| compound | space group | experiment | functional | result |
|---|---|---|---|---|
| BaTiCuAs2 | I-4m2 | - | r²SCAN | main component V_zz of the EFG tensor at Ba -5.80 ×10²¹ V/m²; η_Q(Ba) 0.00; unsigned quadrupole coupling constant (QCC) of Ba 33.1 MHz; frequency of the uppermost Ba NQR line 16.5 MHz; main component V_zz of the EFG tensor at Ti -0.01 ×10²¹ V/m²; main component V_zz of the EFG tensor at Cu 1.50 ×10²¹ V/m² |
| RbZn2(SeO3)2(OH) | P-1 | - | r²SCAN | single-crystal elastic constant C45 1.0 GPa; single-crystal elastic constant C46 -1.5 GPa; single-crystal elastic constant C56 7.1 GPa |
| Cs5As2Br2 | Cmce | - | r²SCAN+rVV10 | E above hull 18 meV per atom; cohesive energy (E_coh) 2.67 eV atom⁻¹; mass per unit volume 4.22 g/cm3 |
| ScHfPt4Al2 | P-6m2 | - | r²SCAN | bare Drude plasma energy 4.51 eV; smallest eigenvalue of the unscreened plasma frequency tensor 2.99 eV; lowest bulk plasmon energy 13.86 eV; fraction of incident sunlight absorbed by an opaque specimen 48 %; visible light transmittance of a 10 nm film 36 %; hyperbolic bandwidth 0.00 eV |
| RbSbH2Br8 | P-1 | - | r²SCAN+rVV10 | m*_DOS,h 3.4 m_0; effective density of states in the valence band at 300 K 1.6e+20 cm⁻³; energy separation ΔE to the next valence band 0.20 eV |
| 2H-CuFeO2 | P63/mmc | CuFeO2 (delafossite, R-3m): density 5.503 g/cm³ (calculated from lattice constants, X-ray cell) | r²SCAN+U | E above hull 12 meV per atom; mass per unit volume 5.50 g/cm3 |
| KSr2PuO6 | P2_1/c | - | r²SCAN+U | unsigned quadrupole coupling constant (QCC) of Sr 50.9 MHz; frequency of the uppermost Sr NQR line 8.02 MHz |
| SmPdP | P6_3/mmc | - | r²SCAN | color coordinate L* 74; CIE a* -3; CIELAB b* (+ yellow, − blue) 13; C* 13 |
| Ca2Ir2ZnGe3 | Cm | - | r²SCAN | single-crystal elastic constant C11 100 GPa; single-crystal elastic constant C12 39.7 GPa; single-crystal elastic constant C13 23.2 GPa; single-crystal elastic constant C22 182 GPa; single-crystal elastic constant C23 90.3 GPa; single-crystal elastic constant C33 100 GPa |
| ScNiPt2 | P4/mmm | - | r²SCAN | μ_Sc -0.06 Bohr magnetons; μ_Ni 0.60 Bohr magnetons; μ_Pt 0.11 Bohr magnetons |
| Pb2MnBr6 | C2/m | - | r²SCAN+U+rVV10 shifted to the HSE06 gap | 589 nm refractive index along an indicatrix axis inclined at 41° to a 2.30; refractive index n_b at 589 nm 2.31; refractive index at 40° from [001] at a wavelength of 589 nm 2.34 |
| BaCu2Sn2 | P4/nmm | - | r²SCAN | E_form -0.4 eV atom⁻¹ |